Computed values

rev-vdW-DF2 with HSE06 band edges predicts that Ni_i in tetragonal ordered In0.5Al0.5P in P-4m2, tetragonal (with the pure elements as reservoirs) (remark: a lower state may be missing; not checked against measurements) has a formation energy with the Fermi level at midgap of 1.02 eV and a ground-state defect charge for E_F − E_V = E_g/2 of 0.00 e.
DFT-HSE06 gives interstitial Fe in HfSiO4 in I41/amd (with the pure elements as reservoirs) (remark: a lower state may be missing; a hybrid suits this metal reservoir poorly; not checked against measurements) a formation energy with the Fermi level at midgap of 3.17 eV, a ground-state defect charge for E_F − E_V = E_g/2 of 2 e, an E_f(q = +3, E_F = E_VBM) of -5.58 eV, an E_f(q = +2, E_F = E_VBM) of -4.08 eV, an E_f(q = +1, E_F = E_VBM) of -0.25 eV and an E_f(q = 0, E_F = E_VBM) of 5.34 eV.
DFT-HSE06 gives Br on F's site in orthorhombic YF3 in Pnma (on the 4c site with 3 Y + 8 F neighbours at a mean 2.63 Å, with the pure elements as reservoirs) (remark: not checked against measurements) a formation energy with the Fermi level at midgap of 5.26 eV, a ground-state defect charge for E_F − E_V = E_g/2 of 0.00 e, an E_f(q = +4, E_F = E_VBM) of -2.83 eV, an E_f(q = +2, E_F = E_VBM) of 0.18 eV, an E_f(q = +1, E_F = E_VBM) of 2.64 eV and an E_f(q = 0, E_F = E_VBM) of 5.26 eV.
rev-vdW-DF2 with HSE06 band edges gives Zn on Pb's site in PbZrO3 in Pbam (on the 4g site with 4 O neighbours at a mean 2.50 Å, with the pure elements as reservoirs) (remark: not checked against measurements) a formation energy with the Fermi level at midgap of 0.53 eV and a ground-state defect charge for E_F − E_V = E_g/2 of 0.00 e.
DFT-HSE06 gives I_Se in cubic ordered ZnSe0.25S0.75 in P-43m, cubic (an ordered alloy, with the pure elements as reservoirs) (remark: not checked against measurements) a formation energy with the Fermi level at midgap of 1.09 eV, a ground-state defect charge for E_F − E_V = E_g/2 of 1 e and an E_f(q = +1, E_F = E_VBM) of -0.42 eV.
rev-vdW-DF2 with HSE06 band edges predicts that Bi_Sb in antimonselite (diantimony triselenide) (on the 4c site with 6 Se neighbours at a mean 2.95 Å, with the pure elements as reservoirs) (remark: not checked against measurements) has a formation energy with the Fermi level at midgap of -0.27 eV and a ground-state defect charge for E_F − E_V = E_g/2 of 0.00 e.
DFT-HSE06 predicts that interstitial Co in cubic Sc2O3 in Ia-3 (with the pure elements as reservoirs) (remark: a lower state may be missing; a hybrid suits this metal reservoir poorly; not checked against measurements) has a formation energy with the Fermi level at midgap of 1.60 eV, a ground-state defect charge for E_F − E_V = E_g/2 of 1 e, an E_f(q = +3, E_F = E_VBM) of -5.17 eV, an E_f(q = +2, E_F = E_VBM) of -4.00 eV, an E_f(q = +1, E_F = E_VBM) of -1.26 eV and an E_f(q = -1, E_F = E_VBM) of 9.69 eV.
r2SCAN+rVV10 with HSE06 band edges predicts that Au_i in galena (lead monosulfide) in Fm-3m, cubic (with the pure elements as reservoirs) (remark: a lower state may be missing; not checked against measurements) has a formation energy with the Fermi level at midgap of 1.55 eV and a ground-state defect charge for E_F − E_V = E_g/2 of 1 e.
r2SCAN+rVV10 with HSE06 band edges predicts that Re_Bi in α-dibismuth triselenide (with the pure elements as reservoirs) (remark: not checked against measurements) has a formation energy with the Fermi level at midgap of 1.67 eV and a ground-state defect charge for E_F − E_V = E_g/2 of 1 e.
r2SCAN with HSE06 band edges predicts that P_i in cubic ordered Mg0.25Zn0.75Se in P-43m, cubic (an ordered alloy, with the pure elements as reservoirs) (remark: a lower state may be missing; not checked against measurements) has a formation energy with the Fermi level at midgap of 2.96 eV and a ground-state defect charge for E_F − E_V = E_g/2 of 1 e.
DFT-HSE06 predicts that Pt_i in zinc monoxide (ZnO) (with the pure elements as reservoirs) (remark: a lower state may be missing; a hybrid suits this metal reservoir poorly; not checked against measurements) has a formation energy with the Fermi level at midgap of 4.31 eV, a ground-state defect charge for E_F − E_V = E_g/2 of 1 e, an E_f(q = +4, E_F = E_VBM) of 1.03 eV, an E_f(q = +2, E_F = E_VBM) of 2.23 eV, an E_f(q = +1, E_F = E_VBM) of 3.04 eV and an E_f(q = 0, E_F = E_VBM) of 4.56 eV.
r2SCAN with HSE06 band edges gives Mg_Al in cubic ordered Ga0.75Al0.25P in P-43m, cubic (an ordered alloy, with the pure elements as reservoirs) (remark: not checked against measurements) a formation energy with the Fermi level at midgap of 0.61 eV and a ground-state defect charge for E_F − E_V = E_g/2 of -1 e.
rev-vdW-DF2 with HSE06 band edges gives K_i in cubic ordered Ga0.25Al0.75P in P-43m, cubic (an ordered alloy, with the pure elements as reservoirs) (remark: a lower state may be missing; not checked against measurements) a formation energy with the Fermi level at midgap of 3.22 eV and a ground-state defect charge for E_F − E_V = E_g/2 of 1 e.
r2SCAN with HSE06 band edges predicts that Si_Mg in orthorhombic ordered Mg0.5Zn0.5O in Pmc21, orthorhombic (an ordered alloy, with the pure elements as reservoirs) (remark: not checked against measurements) has a formation energy with the Fermi level at midgap of -1.61 eV and a ground-state defect charge for E_F − E_V = E_g/2 of 2 e.
r2SCAN+rVV10 with HSE06 band edges predicts that Au_Ge in cristobalite-like germanium(IV) selenide in I-42d, tetragonal (with the pure elements as reservoirs) (remark: not checked against measurements) has a formation energy with the Fermi level at midgap of 2.12 eV and a ground-state defect charge for E_F − E_V = E_g/2 of -1 e.
r2SCAN with HSE06 band edges gives Sr on Al's site in zinc-blende AlP in F-43m (with the pure elements as reservoirs) (remark: not converged with the cell's size; not checked against measurements) a formation energy with the Fermi level at midgap of 2.03 eV and a ground-state defect charge for E_F − E_V = E_g/2 of -1 e.
r2SCAN with HSE06 band edges predicts that Li_i in tausonite (strontium titanium trioxide) (with the pure elements as reservoirs) (remark: a lower state may be missing; not checked against measurements) has a formation energy with the Fermi level at midgap of -0.70 eV and a ground-state defect charge for E_F − E_V = E_g/2 of 1 e.
DFT-HSE06 predicts that Mn_Mg in tetragonal ordered Mg0.5Zn0.5Se in P-4m2, tetragonal (an ordered alloy, with the pure elements as reservoirs) (remark: a hybrid suits this metal reservoir poorly; not checked against measurements) has a formation energy with the Fermi level at midgap of 0.17 eV, a ground-state defect charge for E_F − E_V = E_g/2 of 0.00 e, an E_f(q = +1, E_F = E_VBM) of 0.16 eV and an E_f(q = 0, E_F = E_VBM) of 0.17 eV.
DFT-HSE06 predicts that Br_O in tetragonal lead(II) titanate in P4mm, tetragonal (on the 1b site with 1 Ti neighbours at a mean 1.76 Å, with the pure elements as reservoirs) (remark: not checked against measurements) has a formation energy with the Fermi level at midgap of 2.94 eV, a ground-state defect charge for E_F − E_V = E_g/2 of 1 e, an E_f(q = +1, E_F = E_VBM) of 1.39 eV and an E_f(q = 0, E_F = E_VBM) of 3.79 eV.
r2SCAN+rVV10 with HSE06 band edges predicts that Ag_i in 2H-molybdenum(IV) selenide (with the pure elements as reservoirs) (remark: a lower state may be missing; not checked against measurements) has a formation energy with the Fermi level at midgap of 1.83 eV and a ground-state defect charge for E_F − E_V = E_g/2 of 1 e.
DFT-HSE06 gives As_Zn in zinc-blende ZnS in F-43m, cubic (with the pure elements as reservoirs) (remark: not checked against measurements) a formation energy with the Fermi level at midgap of 3.74 eV, a ground-state defect charge for E_F − E_V = E_g/2 of 1 e, an E_f(q = +3, E_F = E_VBM) of 1.50 eV, an E_f(q = +2, E_F = E_VBM) of 1.67 eV, an E_f(q = +1, E_F = E_VBM) of 2.05 eV and an E_f(q = 0, E_F = E_VBM) of 4.05 eV.
DFT-HSE06 gives Ir_C in orthorhombic silicon carbodiimide nitride (Si2CN4) in Aea2, orthorhombic (with the pure elements as reservoirs) (remark: a hybrid suits this metal reservoir poorly; not checked against measurements) a formation energy with the Fermi level at midgap of 4.93 eV, a ground-state defect charge for E_F − E_V = E_g/2 of -1 e, an E_f(q = +1, E_F = E_VBM) of 3.61 eV, an E_f(q = 0, E_F = E_VBM) of 5.46 eV, an E_f(q = -1, E_F = E_VBM) of 7.82 eV and an E_f(q = -2, E_F = E_VBM) of 11.98 eV.
rev-vdW-DF2 with HSE06 band edges predicts that La on Al's site in Al8SbAs7 in F-43m (an ordered alloy, on the 16e site with 4 As neighbours at a mean 2.48 Å, with the pure elements as reservoirs) (remark: a lower state may be missing; not converged with the cell's size; not checked against measurements) has a formation energy with the Fermi level at midgap of 0.15 eV and a ground-state defect charge for E_F − E_V = E_g/2 of 0.00 e.
r2SCAN with HSE06 band edges gives Bi substituting for Al in ScAl7N8 in Cm, #8 (an ordered alloy, on the 2a site with 4 N neighbours at a mean 1.91 Å, with the pure elements as reservoirs) (remark: not checked against measurements) a formation energy with the Fermi level at midgap of 6.77 eV and a ground-state defect charge for E_F − E_V = E_g/2 of 0.00 e.